1. ZrTeSe4 in C2/m, +3% biaxial strain parallel to (100): HSE06+D3 lattice parameter a 14.06 Å, b-axis lattice constant 3.953 Å, unit-cell parameter c 6.984 Å, ρ 5.249 g/cm³, nearest-neighbor distance averaged over all atoms 2.732 Å, distance from tellurium to the closest atom in its first coordination shell 2.783 Å
2. NaSbTe2 in Fdd2: PBEsol volume 30.7 Å³ per atom